Calculated properties

Crystal & Symmetry & System & Theory & Distance between H and its nearest neighbor Al in the +2 charge state [angstrom] & Displacement of H from the lattice site in charge state +2 [angstrom] & Distance between H and its nearest neighbor Al in the 0 charge state [angstrom] & Displacement of H from the lattice site in charge state 0 [angstrom] & Distance between H and its nearest neighbor Al in the -1 charge state [angstrom] & Displacement of H from the lattice site in charge state -1 [angstrom] \\
\hline
AlInP$_{2}$ & P$\bar{4}$m2 & $\mathrm{H_{P}}$ center & HSE06 & 1.70 & 0.76 & 1.87 & 1.29 & 1.77 & 1.19 \\